First-principles data

Ba2PdWO6 (space group Fm-3m) / GGA-PBEsol / ν (Hill average) 0.445
WGeSi (space group P4/mmm, #123) / GGA-PBEsol / density of states within about 0.2 eV of the Fermi energy 0.183 states/eV per atom
ZrWTe8 (zirconium tungsten telluride) (space group P422, #89) / GGA-PBE (remark: doubtful: it includes the strain energy of another functional's geometry) / ΔH_f -0.27 eV per atom
ScCd3C (scandium cadmium carbide) (space group Pm-3m, #221) / DFT-LDA / atomic volume 18.6 Å³/atom
Ga2AlSb3 (gallium aluminum antimonide) (space group I-4m2, #119) / vdW-DF-cx / calculated band gap 0.27 eV
LiScF4 (space group R-3m), +1.5% shear strain between [0001] and [1-100] / vdW-DF2 / calculated band gap 5.56 eV
NaScFe2O4 (space group P4/mmm) / r2SCAN meta-GGA / density of states within about 0.2 eV of the Fermi energy 0.276 states/eV per atom / spin polarization near the Fermi level -61.65 % / maximum spin magnetic moment on a single atom 3.283 Bohr magnetons
NbW2MoSi8 (space group P2/m), +1.5% biaxial strain in the (010) plane / PET-MAD-S 1.6 (machine-learned potential) / strain energy 7.521 meV/atom / avg. in-plane stress (+ = tension) 5.878 GPa
Mg2ZnHgSTe3 (space group Pmm2) / r2SCAN meta-GGA / longest center-to-vertex distance in the Zn coordination polyhedron 2.633 angstrom
CdZnS2 (cadmium zinc sulfide) (space group P-4m2, #115) / mBJ / calculated band gap 2.90 eV
HfTi3O8 (hafnium titanium oxide) (space group C2/m, #12) / GFN1-xTB (tight binding) / calculated direct band gap 1.408 eV
V3InO6 (vanadium indium oxide) (space group R3, #146), magnetic moments reversed on every other (10-10) plane / LDA+U / atomic volume 22.2 Å³/atom
HfSnS2Se2 (space group P3m1, #156), -0.75% [11-20] uniaxial strain / r2SCAN+D3(BJ) / lowest optical-branch frequency at the BZ center (negative for an imaginary mode) 19.11 1/cm
GaAlO3 (gallium aluminum oxide) (space group R3m, #160), (0001)-plane biaxial strain: -1% / GGA-PBEsol / atomic volume 9.6 Å³/atom
Ti2MnIr intermetallic (space group P4/mmm, #123), same cell size and shape as Ti2MnCo / r2SCAN meta-GGA / density of states within about 0.2 eV of the Fermi energy 0.172 states/eV per atom
AuAgO8Br2 (space group R3m, #160) / PBE+D3(BJ) / atomic volume 26.1 Å³/atom